Simulation summary

Compound	Symmetry	Case	Theory	Remark	Result
[GaI2(H2O)4]⁺(aq) → [GaI2(H2O)3]⁺(aq) step (octahedral → TBP, both in the singlet state)	-	equation balanced using liquid H2O	LC-ωPBE-D3(BJ)/SMD//B3LYP-D4 with no outer waters	not checked against measurements	standard Gibbs energy change at 25 °C -5.5 kJ/mol
β-Ga2O3	C2/m	beryllium-for-gallium substitution neighboring an aluminum-for-gallium substitution, charge 0, spin 1/2, on the Ga site with 4 O at a mean 1.84 Å and the Ga site with 6 O at a mean 2.00 Å, about C1 symmetry, nucleus: Ga with 6 O at 1.92 to 2.08 Å, 2.08 Å from the atom with the most spin, the lower in isotropic coupling's size of 2 such	r2SCAN on HSE06 geometries	the isotropic part lacks core polarization; in a test radical the isotropic part was over 25% off the all-electron value	isotropic hyperfine parameter a(⁶⁹Ga) -52.9 MHz; dipolar hyperfine coupling T(⁶⁹Ga) (A∥ = A_iso + 2T) -1.19 MHz
Al at the Σ7 (321)[-111] symmetric tilt grain boundary in fcc Ir	-	one solute atom per 0.83 nm²	r2SCAN	not checked against measurements	ΔE_seg,FS from substitutional bulk Ir, solute in as-cleaved position, negative if bound -0.50 eV
InGaZnO4	P2/m	nitrogen-for-oxygen substitution neighboring a lithium-for-zinc substitution, cation-ordered structure, O site coordinated by 2 Ga + 2 Zn, average distance 2.03 Å, total magnetic moment 2 μB for q = +2 and 1 μB for q = +1, metastable configuration for q = +2	HSE06	one charge is never the lowest (negative U); such energies were too low in their lab check	classical (Franck-Condon) emission energy for radiative electron capture at charge +2 0.59 eV; optical ionization energy (vertical) for hole detrapping from charge +2 2.43 eV
amorphous In-Ga oxide (In:Ga = 1:1)	-	O atom (bonded to 1 In and 2 Ga; 3.11 Å from the defect) at two interstitial H from a split H2 (charge 0; as one H on metal and a hydroxyl; the metals nearest to either H are In at 1.8 Å, Ga at 2.3 Å, In at 2.7 Å, In at 2.7 Å and In at 2.8 Å)	LAK on r2SCAN geometries	such values missed their lab check; a learned potential made the glass	electric quadrupole coupling constant C_Q of the O-17 nucleus 4.98 MHz
Si monovacancy near the interface between SiO2 and Si(111)	-	7.8 Å on the Si side of interface 2, site bonded to 4 Si atoms	HSE06	one site in one model	net spin magnetic moment in charge state -2 0.00 μ_B; minimum Si–Si distance across the vacancy (q = -2) 2.56 Å
alpha-Al2O3	R-3c	interstitial Pt, charge +1, spin 1/2, about C1 symmetry, nucleus: Pt with 5 O at 2.02 to 2.31 Å and 1 Al at 2.19 Å, part of the defect and with the most spin	HSE06	transition-metal guests' couplings missed their lab check; the orbital term is left out, and may be large	axial hyperfine parameter b for platinum-195 (defined by A∥ = a + 2b) -302 MHz
substrate-free HfO2 film 6 cation layers thick, cut parallel to the (100) plane of the cubic Fm-3m crystal	-	H2O uptake: 1 per 25 Å² per face	PBEsol on r2SCAN+rVV10 geometries	not checked against measurements; the film left that phase as it relaxed, and what it became depends on the search	slab energy in excess of the bulk crystal and free H2O at 0 K, divided by the total area of both surfaces -0.117 J m⁻²; total energy referenced to the bulk monoclinic (P21/c) crystal and isolated H2O molecules at T = 0 K 172.5 meV per cation
wurtzite GaN	-	hydrogen interstitial neighboring a phosphorus-for-nitrogen substitution, net magnetization 1 μB (q = 0), 0 μB (q = -1), metastable geometry for q = 0	r2SCAN	one charge is never the lowest (negative U); this method missed its lab check	(0/1-) acceptor level above the valence band 1.24 eV; (0/1-) acceptor level below the conduction band 1.12 eV
Si(100)-(2×1):F with one F per dimer Si atom	-	one impact of a neutral 15 eV Ar atom, incidence angle 0° from the normal, aiming point displaced 0.1 Å from the centre of the widest gap between the outermost atoms, closest approach of the incident line 1.89 Å to Si 1.2 Å down and 0.15 Å to Si 2.5 Å down from the top, substrate temperature 0 K, depths taken below the uppermost host atom, with negative values above it	r2SCAN molecular dynamics	one trajectory, not a mean	E_kin,slab(t = 49.1 fs) 0.82 eV; E_kin,slab(t = 53.9 fs) 1.87 eV; E_kin,slab(t = 155.6 fs) 3.17 eV; E_kin,slab(t = 281.6 fs) 3.47 eV; E_kin,slab(t = 386.6 fs) 2.19 eV; E_kin,slab(t = 476.6 fs) 3.90 eV
the gas-phase protolysis Al(C2H5)3 + CH3SH → Al(C2H5)2(CH3S) + C2H6	-	-	PW6B95-D3(BJ)//ωB97X-D3(BJ)	-	enthalpy change of the reaction at 298 K -126.6 kJ/mol
zincblende GaP	F-43m	antimony-for-gallium substitution, in the q = +2 charge state	r2SCAN	-	P Bader charge averaged over 4 atoms located 2.5 Å from the center of the defect -0.69 e; Ga Bader charge averaged over 11 atoms located 3.9 Å from the center of the defect 0.80 e
Si diffusion along the Σ11 (113)[1-10] symmetric tilt grain boundary in bcc Mo	-	-	r2SCAN	this method missed its lab check	segregation energy from the energetically most favorable site in bulk molybdenum (negative if exothermic) -1.39 eV
amorphous mixed oxide of indium, gallium and zinc in the atomic proportions 10:1:1	-	In atom (bonded to 6 O; to 5 O without the defect; 3.32 Å from the defect) at an O vacancy holding one H (charge -1; as H on metal; the missing O was bonded to 2 In and 1 Ga; nearest metals In at 1.6 Å, In at 2.1 Å, Ga at 2.4 Å, Zn at 3.6 Å and In at 3.9 Å)	r2SCAN	such values missed their lab check, which had only other elements; a learned potential made the glass; it may ionize in a larger cell; metals trap two of the electrons, and in HSE06 such forms are almost never as stable as charge +1	¹¹⁵In NQCC (C_Q) -145 MHz; asymmetry parameter of the nuclear quadrupole interaction 0.38
GaSb	F-43m	in tension along [110], other stresses relaxed	RPBE	-	true stress σ at a tensile strain of 15% 6.70 GPa; true stress σ at a tensile strain of 17.5% 7.15 GPa; true stress σ at a tensile strain of 20% 7.46 GPa; true stress σ at a tensile strain of 22.5% 7.66 GPa; true stress σ at a tensile strain of 25% 7.65 GPa; true stress σ at a tensile strain of 27.5% 7.51 GPa
w-AlN	-	sodium-for-aluminum substitution, net magnetization 2 μB (q = 0), 1 μB (q = -1), metastable geometry for q = -1	DD-r2SCAN + one-dimensional multiphonon theory with HSE06 coupling	from an extrapolated curve; other routes probably dominate; such values missed their lab check badly, and real capture can be far faster	σp (direct multiphonon, 300 K, q = -1) 5.4e-19 cm²
O-vacancy center near the interface of a nitrided SiO2 gate dielectric on polar-oriented 4H-SiC	-	5.4 Å inside amorphous SiO2 from interface 2 between nitrided SiO2 and the (000-1) C face of 4H-SiC, 2-fold Si-coordinated site	HISS	one site in one model; the carrier is trapped on other atoms nearby; its rebonding leaves an atom further out short of a bond; not converged with the cell's size; the same calculation in HSE06 missed its lab check	Hubbard U of the defect level, U_eff, with q = +1 as the middle charge state 1.85 eV
B1 MgO	-	gallium-for-magnesium substitution neighboring a fluorine-for-oxygen substitution, charge +1, spin 1/2, about C4v symmetry, nucleus: O with 5 Mg at 2.09 to 2.13 Å and 1 Ga at 2.15 Å, 2.15 Å from the atom with the most spin, mean of 4 alike	DD-PBE0 on HSE06 geometries	this charge is never the stable one	a_iso(¹⁷O) -109 MHz; axial component of the ¹⁷O hyperfine tensor, (A∥ − A_iso)/2 -13.1 MHz; e²qQ/h for ¹⁷O -1.46 MHz; N↑ − N↓ in the atom's Voronoi cell 0.087 electrons
amorphous Ta72Si18N10	-	melt-quenched, atoms at rest	PBEsol + Kubo-Greenwood	the same calculation in r2SCAN missed its lab check on glasses; quenched so fast that a real film may be bonded otherwise; a learned potential made the glass	electrical resistivity in the T → 0 limit 176 μΩ·cm
hydrolytic cleavage of the aluminum–phosphorus bond of the AlP model compound Al(OH)2(H2O)-PH2 by H3O⁺ in aqueous acid	-	hydrolytic pathway, 1 M etchant, 3 added explicit waters	ωB97M-V/SMD//B3LYP-D4	this method missed its lab check; the metal has fewer neighbors than in many solids, so may react far more easily than its film; the metal may hold too few waters; ωB97M-V's barriers on metals are below measured ones	electronic part (gas phase) of the Gibbs activation barrier at 25 °C 50.4 kJ/mol; solvation part of ΔG_act (continuum model, T = 25 °C) -1.4 kJ/mol; zero-point vibrational energy (ZPVE) contribution to the Gibbs energy of activation at 25 °C -10.0 kJ/mol; ΔH_therm contribution to ΔG‡(25 °C) -1.5 kJ/mol; entropy term (-TΔS) of the free energy barrier at 25 °C 3.4 kJ/mol
transfer of one hydrogen atom from CH3CH2I* to the surface, leaving CH2CH2I*, on Rh(111) initially covered with 1.9 Cp rings/nm²	-	supercell area of 1.57 nm²	r2SCAN+rVV10//rev-vdW-DF2	the same calculation in rev-vdW-DF2 missed its lab check on clean surfaces' barriers; any barrier to entering the layer is left out; only an estimate, as no saddle converged; the slab's lower magnetic state isn't used; further bonds break past the saddle	energy of the activated complex relative to the reactant in the gas phase -0.63 eV
low-cristobalite SiO2(101) with F at 4.9 per nm² and 0.6 per nm² of added HF	-	recoil ejection of OH from the surface, T = 0 K, supercell area 1.63 nm², one trajectory following a 8.219 eV outward normal recoil of the whole OH species, with its O atom 0.61 Å deeper than the topmost atom and 1 O–Si bond to the surface	r2SCAN molecular dynamics	-	ΔPE at 95.81 fs 6.75 eV; ΔPE at 122.81 fs 6.54 eV
Ge on Si's site near the interface of pseudomorphic Si0.75Ge0.25 on Si(001)	-	0.7 Å into the Si from interface 1, at a site bonded to 4 Si, Fermi level at the VBM of Si0.75Ge0.25, against Ge and Si	HSE06	one site in one model; not checked against measurements	defect formation energy in charge state 0 0.04 eV
4H-SiC	-	hydrogen interstitial neighboring a chlorine-for-carbon substitution, at a hexagonal (h) C lattice site, total spin moment 0 μB in the 0 charge state and 1 μB in the -1 charge state	DD-r2SCAN	depends on the cell's size	(0/1-) acceptor level above the valence band 3.09 eV; (0/1-) acceptor level below the conduction band 0.42 eV
amorphous In-Ga-Zn oxide (In:Ga:Zn = 3:2:1)	-	Ga atom (bonded to 5 O; 2.65 Å from the defect) at an O vacancy (charge 0; the missing O was bonded to 1 In, 2 Ga and 1 Zn; nearest metals In at 1.6 Å, Ga at 1.6 Å, Ga at 2.7 Å, Zn at 3.1 Å and Ga at 3.2 Å)	HSE06 on r2SCAN geometries	such values missed their lab check; a learned potential made the glass; the structure isn't a minimum in HSE06	⁷¹Ga C_Q 28.2 MHz
CaAu2	Imma	-	r2SCAN+SOC	not checked against measurements	EPC constant λ 0.315; transport e-ph coupling strength in the a direction, λtr,a 0.302; electron–phonon transport coupling parameter λtr for current along b 0.323; c-axis transport electron–phonon coupling constant 0.304; logarithmic average phonon frequency ω_log 6.74 meV
reactant complex of the gas-phase reaction Hf(CH3O)(MeCp)2(CH3) + cyclo[OSiH2OSiH2OSiH2] → Hf(OSiH2OSiH2OSiH2OCH3)(MeCp)2(CH3)	-	singlet; second reactant: a molecular model of a siloxane ring of three Si; surface modeled: silica	ωB97X-D3(BJ)	-	entropy relative to the separated reactants at 298 K and 1 bar -220.9 J/(mol K); Σq_Hirshfeld (atoms of reactant 1) 0.22 e
non-crystalline In2O3	-	O atom (bonded to 3 In; 2.82 Å from the defect) at an O vacancy (charge +2; the missing O was bonded to 4 In; nearest metals In at 2.2 Å, In at 2.6 Å, In at 2.7 Å, In at 2.8 Å and In at 3.6 Å)	HSE06 on r2SCAN geometries	such values missed their lab check; a learned potential made the glass; includes a lasting rearrangement of the glass	electric quadrupole coupling constant C_Q of the O-17 nucleus 6.91 MHz
amorphous mixed oxide of indium, gallium and zinc in the atomic proportions 1:1:4	-	O atom (of those within 4 Å) whose 1s level changes most at an O vacancy (charge 0)	HSE06 on r2SCAN geometries	such values missed their lab check; a learned potential made the glass; some sites may ionize in a larger cell; some sites include a lasting rearrangement of the glass	mean ¹⁷O abs(C_Q), 3 sites bonded to 1 In, 1 Ga and 2 Zn 2.84 MHz; average of abs(C_Q) for oxygen-17 over the 5 sites where it is bound to 4 Zn 1.99 MHz
bare β-Si3N4(0001)	-	reaction SiH(NMe2)3 → SiH(NMe2)2* + NMe2* (dissociative adsorption), cell area 1.50 nm²	transition-state theory on HSE06-D3(BJ)//r2SCAN+rVV10	r2SCAN+rVV10 missed its lab check on barriers; a higher saddle may lie on the way	decadic logarithm of the unimolecular rate constant (s⁻¹) for reaction of the adsorbed complex at 100 °C -4.6; decadic logarithm of the unimolecular rate constant (s⁻¹) for reaction of the adsorbed complex at 200 °C -0.8; decadic logarithm of the unimolecular rate constant (s⁻¹) for reaction of the adsorbed complex at 300 °C 1.7; decadic logarithm of the unimolecular rate constant (s⁻¹) for reaction of the adsorbed complex at 400 °C 3.5
the gas-phase oxidative addition Rh(hfac)(CO) + CH3CH2I → Rh(C2H5)(hfac)I(CO)	-	hfac: hexafluoroacetylacetonate	ωB97M-V//ωB97X-D3(BJ)	this method missed its lab check on transition metals' reaction enthalpies	enthalpy change of the reaction at 298 K -154.7 kJ/mol; Gibbs free energy of the products relative to the reactants at 100 °C and 1 bar -83.9 kJ/mol; Gibbs free energy of the products relative to the reactants at 200 °C and 1 bar -64.1 kJ/mol; Gibbs free energy of the products relative to the reactants at 300 °C and 1 bar -44.5 kJ/mol; Gibbs free energy of the products relative to the reactants at 400 °C and 1 bar -24.8 kJ/mol
MgCp2 adsorbed on hydroxylated hexagonal La2O3(0001), with 10.0 OH per nm²	-	intact molecule, surface coverage 0.83 nm^-2	r2SCAN+rVV10	partly dissociated, with a bond stretched by over 18%; one of several forms of this termination; the surface is metastable, as it has a lower form; a bond of the surface opens	d_min(Mg_ads-O_surf) 2.00 Å; largest-magnitude change in Mg-C bond length on adsorption (signed) 1.121 Å; largest adsorption-induced change in C-C bond length -0.017 Å